Computed values

SiCl2 adsorbed on the Ni/Si-terminated NiSi(111) surface; RPBE//rev-vdW-DF2 (remark: the same calculation in rev-vdW-DF2 missed its lab check on binding energies); harmonic free energy of adsorption at 10 Pa (200 °C) -0.47 eV; harmonic free energy of adsorption at 10 Pa (300 °C) -0.21 eV; harmonic free energy of adsorption at 10 Pa (400 °C) 0.04 eV
CO2 adsorbate on the aluminum-terminated (001) face of θ-CuAl2; r²SCAN+rVV10//rev-vdW-DF2 (remark: the same calculation in rev-vdW-DF2 missed its lab check on binding energies); harmonic free energy of adsorption at 10 Pa (200 °C) -0.52 eV; harmonic free energy of adsorption at 10 Pa (300 °C) -0.27 eV; harmonic free energy of adsorption at 10 Pa (400 °C) -0.02 eV
NO/ε-TaN(10-11) (N-terminated surface); optB88-vdW//rev-vdW-DF2 (remark: the same calculation in rev-vdW-DF2 missed its lab check on binding energies); harmonic free energy of adsorption at 10 Pa (200 °C) -3.19 eV; harmonic free energy of adsorption at 10 Pa (300 °C) -2.93 eV; harmonic free energy of adsorption at 10 Pa (400 °C) -2.67 eV
atomic Cl adsorbed on Si-terminated hexagonal MoSi2(10-11); r²SCAN+rVV10//rev-vdW-DF2 (remark: the same calculation in rev-vdW-DF2 missed its lab check on binding energies); harmonic free energy of adsorption at 10 Pa (200 °C) -2.71 eV; harmonic free energy of adsorption at 10 Pa (300 °C) -2.50 eV; harmonic free energy of adsorption at 10 Pa (400 °C) -2.29 eV